Simulation summary

At the r²SCAN level, MgCs2HF3 in Immm shows a Vzz(Cs) of 2.94 ×10²¹ V/m², an asymmetry parameter of the electric field gradient at Cs of 0.59, an absolute value of the nuclear quadrupole coupling constant of cesium of 0.244 MHz, a maximum cesium nuclear quadrupole resonance (NQR) frequency of 0.050 MHz, a Vzz(Mg) of -1.88 ×10²¹ V/m² and an asymmetry parameter of the electric field gradient at Mg of 0.31.